DFT results

We ran RPBE//r2SCAN+rVV10 on the reaction Al(CH3COO)2* + CH3COOH(g) → Al(CH3COO)3* + H* (on O) at a top Al atom (originally bonded to 3 O) on bare amorphous Al2O3 (1.11 nm² cell) (remark: not checked against measurements; one patch of a glass that a learned potential made) and found that its reaction energy of ligand uptake is -0.36 eV.